DFT results

With HSE06 with spin-orbit coupling, we obtain for Ca2Ge7O16 (P-4b2) an excess of the least direct gap over the band gap by HSE06 with spin-orbit coupling of 0.03 eV and a narrowing of HSE06's band gap by spin-orbit coupling of 0.00 eV. Calculations on BiAg2KS3 (P-1) with HSE06 with spin-orbit coupling yield an excess of the least direct gap over the band gap by HSE06 with spin-orbit coupling of 0.06 eV and a narrowing of HSE06's band gap by spin-orbit coupling of 0.19 eV. With HSE06 with spin-orbit coupling, we obtain for GaAsSe (Pbam) an excess of the least direct gap over the band gap by HSE06 with spin-orbit coupling of 0.09 eV and a narrowing of HSE06's band gap by spin-orbit coupling of 0.01 eV. With HSE06 with spin-orbit coupling, we obtain for tetradymite (Bi14Te13S8) an excess of the least direct gap over the band gap by HSE06 with spin-orbit coupling of 0.00 eV and a narrowing of HSE06's band gap by spin-orbit coupling of 0.76 eV. Calculations on CuLaSrS3 (Pnma) with HSE06 with spin-orbit coupling yield an excess of the least direct gap over the band gap by HSE06 with spin-orbit coupling of 0.00 eV and a narrowing of HSE06's band gap by spin-orbit coupling of 0.00 eV. Calculations on Li2TeCl6 (P321) with HSE06 with spin-orbit coupling yield an excess of the least direct gap over the band gap by HSE06 with spin-orbit coupling of 0.00 eV and a narrowing of HSE06's band gap by spin-orbit coupling of 0.44 eV. With HSE06 with spin-orbit coupling, we obtain for InSbS3 (Pnma) an excess of the least direct gap over the band gap by HSE06 with spin-orbit coupling of 0.14 eV and a narrowing of HSE06's band gap by spin-orbit coupling of 0.04 eV. Calculations on InBiS3 (Pnma) with HSE06 with spin-orbit coupling yield an excess of the least direct gap over the band gap by HSE06 with spin-orbit coupling of 0.33 eV and a narrowing of HSE06's band gap by spin-orbit coupling of 0.35 eV.